Calculated properties

Crystal & Space group & Theory & Density of electronic states at ε$_F$ [per eV per atom] \\
\hline
orthorhombic ordered Hf$_{0.75}$Ti$_{0.25}$Bi & Pmmn & r2SCAN+rVV10 & 0.62 \\
tetragonal ordered Hf$_{0.5}$Ti$_{0.5}$Ru & P4/mmm & r2SCAN meta-GGA & 0.19 \\